a-In–Ga–Zn–O with cation ratio In:Ga:Zn = 3:1:2, O atom (of a hydroxyl; neighbours In at 2.20 Å (which has 6 O), In at 2.23 Å (6 O), In at 2.27 Å (5 O); H at 0.999 Å; 1.0 Å from the defect) at interstitial H (charge +1; as a hydroxyl; nearest metals In at 2.6 Å, In at 2.6 Å, In at 2.7 Å, Ga at 2.8 Å and Ga at 2.9 Å) by r2SCAN with a full core hole (remark: such values missed their lab check; a learned potential made the glass) => O K-edge NEXAFS onset shift referenced to the same atom without the defect 2.41 eV, shift in the center of gravity of the O K-edge absorption relative to the same atom without the defect 1.06 eV
a-In–Ga–Zn–O with cation ratio In:Ga:Zn = 10:1:1, O atom (neighbours Zn at 2.02 Å (which has 5 O), In at 2.12 Å (5 O), In at 2.19 Å (6 O), In at 2.23 Å (6 O); 2.54 Å from the defect) at an O vacancy (charge 0; the missing O was bonded to 4 In; nearest metals In at 1.7 Å, In at 2.3 Å, In at 2.6 Å, In at 2.7 Å and Ga at 3.4 Å) by LAK with a full core hole on r2SCAN geometries (remark: such values missed their lab check; a learned potential made the glass; it may ionize in a larger cell) => O K-edge NEXAFS onset shift referenced to the same atom without the defect -0.43 eV, shift in the center of gravity of the O K-edge absorption relative to the same atom without the defect -0.24 eV
amorphous In-Ga-O with In:Ga = 3:1, O atom (neighbours In at 2.04 Å (which has 4 O), In at 2.06 Å (5 O), In at 2.09 Å (5 O); 2.54 Å from the defect) at an O vacancy (charge 0; the missing O was bonded to 2 In and 1 Ga; nearest metals Ga at 1.6 Å, In at 2.2 Å, In at 2.6 Å, Ga at 3.0 Å and In at 3.6 Å) by r2SCAN with a full core hole (remark: such values missed their lab check; a learned potential made the glass) => O K-edge NEXAFS onset shift referenced to the same atom without the defect -0.49 eV, shift in the center of gravity of the O K-edge absorption relative to the same atom without the defect 0.08 eV
a-In–Ga–Zn–O with cation ratio In:Ga:Zn = 2:2:1, O atom (of a hydroxyl; neighbours Ga at 1.91 Å (which has 5 O), Zn at 2.08 Å (5 O); H at 0.971 Å; 0.97 Å from the defect) at interstitial H (charge +1; as a hydroxyl; nearest metals Ga at 2.4 Å, Zn at 2.5 Å, Ga at 2.5 Å, Ga at 2.8 Å and In at 2.9 Å) by LAK with a full core hole on r2SCAN geometries (remark: such values missed their lab check; a learned potential made the glass; includes a lasting rearrangement of the glass) => O K-edge NEXAFS onset shift referenced to the same atom without the defect 2.72 eV, shift in the center of gravity of the O K-edge absorption relative to the same atom without the defect 0.74 eV